When V6O5F19 in P1, #1 is calculated with r2SCAN+U+rVV10, the convex hull distance ΔE_hull is 15 meV per atom.